First-principles data

Crystal  Symmetry  Case  Method  Result
Ti-W compound Ti₂W  I4/mmm  +1.5% isotropic strain within the (001) plane  r²SCAN+SOC  DOS near E_F (about ±0.2 eV) 1.657 states/eV per atom; average v_F 2.474 10⁵ m/s; strain energy E_s 4.567 meV per atom; average in-plane stress (tensile positive) 2.590 GPa
Bi3AlO  Pm-3m  -  vdW-DF3-opt1  DOS near E_F (about ±0.2 eV) 0.663 states/eV per atom; stiffness matrix element C11 100.3 GPa; stiffness matrix element C12 47.75 GPa; stiffness matrix element C44 -9.05 GPa
Sc-Pd-In-Ga compound ScPd₄InGa₂  P4/mmm  -  r²SCAN+D3(BJ)-ATM  DOS near E_F (about ±0.2 eV) 0.423 states/eV per atom
SrMg2InAl  I4mm  -  optB88-vdW  DOS near E_F (about ±0.2 eV) 0.528 states/eV per atom
Y₂RuTe (yttrium ruthenium telluride)  R3̄m  -  DFT (r2SCAN)  DOS near E_F (about ±0.2 eV) 0.455 states/eV per atom
Hf-W compound HfW  P2₁/m  -  DFT (LDA)  DOS near E_F (about ±0.2 eV) 0.957 states/eV per atom; average v_F 3.920 10⁵ m/s
Ta-V-Ga compound TaVGa₂  Amm2  -  DFT (r2SCAN)  DOS near E_F (about ±0.2 eV) 0.315 states/eV per atom; average v_F 3.648 10⁵ m/s
Au₂Pd₂SnSb (gold palladium tin antimonide)  R3m  -  rev-vdW-DF2  DOS near E_F (about ±0.2 eV) 0.404 states/eV per atom